{"compound": "V3OF11", "space_group": "P1, no. 1", "method": "r2SCAN+U+rVV10", "energy of formation [eV/atom]": -2.85}
{"compound": "SrScPd2Al4", "space_group": "Amm2, no. 38", "method": "r2SCAN", "energy of formation [eV/atom]": -0.65}
{"compound": "RbSeF6", "space_group": "R-3m, no. 166", "method": "r2SCAN", "energy of formation [eV/atom]": -2.08}
{"compound": "KGeH3", "space_group": "P21/m, no. 11", "method": "r2SCAN", "energy of formation [eV/atom]": -0.18}
{"compound": "CaMgAl3", "space_group": "I-4m2, no. 119", "method": "r2SCAN", "energy of formation [eV/atom]": -0.20}
{"compound": "Pt3P2S8", "space_group": "P-3m1, no. 164", "method": "r2SCAN+rVV10", "energy of formation [eV/atom]": -0.35}
{"compound": "K3Cu3Nb2Se8", "space_group": "C2/c, no. 15", "method": "r2SCAN+rVV10", "energy of formation [eV/atom]": -0.96}
{"compound": "Ti5Mn4Au", "space_group": "P4/mmm, no. 123", "method": "r2SCAN", "energy of formation [eV/atom]": -0.20}
{"compound": "HgCd2NpO6", "space_group": "R3, no. 146", "method": "r2SCAN", "energy of formation [eV/atom]": -1.76}
{"compound": "TlSc(SeO4)2", "space_group": "C2/m, no. 12", "method": "r2SCAN", "energy of formation [eV/atom]": -1.46}
{"compound": "AmZrO3", "space_group": "Pnma, no. 62", "method": "r2SCAN", "energy of formation [eV/atom]": -3.44}
{"compound": "C11H13N3O9Zn", "space_group": "P-1, no. 2", "method": "r2SCAN+rVV10", "energy of formation [eV/atom]": -0.63}
{"compound": "Cs2PbZnO4", "space_group": "I-4, no. 82", "method": "r2SCAN", "energy of formation [eV/atom]": -1.38}
{"compound": "CsRbPtF6", "space_group": "P-31c, no. 163", "method": "r2SCAN", "energy of formation [eV/atom]": -2.34}
{"compound": "Au5Sb", "space_group": "Cmmm, no. 65", "method": "r2SCAN", "energy of formation [eV/atom]": 0.09}
{"compound": "Zr3NiAs2", "space_group": "Pnma, no. 62", "method": "r2SCAN", "energy of formation [eV/atom]": -1.05}
{"compound": "CuGe2Se4", "space_group": "P-42m, no. 111", "method": "r2SCAN+rVV10", "energy of formation [eV/atom]": -0.20}
{"compound": "La6Ge2C", "space_group": "P21/c, no. 14", "method": "r2SCAN", "energy of formation [eV/atom]": -0.57}
{"compound": "Cs2PdPt2S4", "space_group": "Fmmm, no. 69", "method": "r2SCAN+rVV10", "energy of formation [eV/atom]": -0.89}
{"compound": "Ga7AlSb8", "space_group": "F-43m, no. 216", "method": "r2SCAN+rVV10", "energy of formation [eV/atom]": -0.21}
{"compound": "TaNbS4", "space_group": "Pm, no. 6", "method": "r2SCAN+rVV10", "energy of formation [eV/atom]": -1.22}
{"compound": "BaLa2GeN4", "space_group": "Cmcm, no. 63", "method": "r2SCAN", "energy of formation [eV/atom]": -1.06}
{"compound": "Mg2NbPt3", "space_group": "P4/mmm, no. 123", "method": "r2SCAN", "energy of formation [eV/atom]": -0.83}
{"compound": "SrAg10Zn2", "space_group": "Fmmm", "method": "r2SCAN", "energy of formation [eV/atom]": -0.10}